First-principles data

r2SCAN+rVV10 run on Rb₄Tb₃NpS₈ (R3̄m, No. 166) finished: mean electron effective mass = 0.54 m_e
DFT (r2SCAN) run on TlAg₂HgF₈ (F222, No. 22) finished: energy above hull = 11 meV/atom, cohesive energy = 2.88 eV/atom, density = 7.56 g/cm³, formation energy with spin-orbit coupling = -1.584 eV/atom
r2SCAN+rVV10 run on Rb₂MnSc₂Se₆ (C2/m, No. 12) finished: net magnetic moment = 0.27 μB/atom
DFT (r2SCAN) run on Ba₂IrSi (P3̄m1, No. 164) finished: volume = 30.9 Å³/atom
DFT (r2SCAN) run on Th₂CH₂ (P3̄m1, No. 164) finished: formation energy = -0.63 eV/atom
DFT (r2SCAN) run on CmMnPO (P4/nmm) finished: mean Bader basin volume (Cm) = 18.1 Å³, mean Bader basin volume (Mn) = 12.4 Å³, mean Bader basin volume (P) = 24.9 Å³, mean Bader basin volume (O) = 12.1 Å³
DFT (r2SCAN) run on CsZn₂HP₂O₈ (Cmce, No. 64) finished: shear modulus = 19.3 GPa, Young's modulus = 50.4 GPa, Poisson ratio = 0.30, density = 3.69 g/cm³, hydrostatic bulk modulus = 41.9 GPa, universal anisotropy index = 0.42
r2SCAN+rVV10 run on KAgHfCl6 (P-31c) finished: energy above hull = 31 meV/atom, cohesive energy = 3.96 eV/atom, density = 3.48 g/cm³, formation energy with spin-orbit coupling = -1.887 eV/atom